Calculated properties

Formula & Space group & Method & Volumetric mass density [g cm⁻³] & Energy relative to the most stable decomposition products [meV atom⁻¹] & E$_{coh}$ per atom [eV atom⁻¹] & DOS at E$_F$ [per eV per atom] & experimental value \\
\hline
Cu3Sn & Cmcm & r2SCAN & 9.15 & 30 & 3.71 & 0.23 & Cu3Sn (orthorhombic Cu3Ti type, Pmmn): density 8.9 g/cm³ \\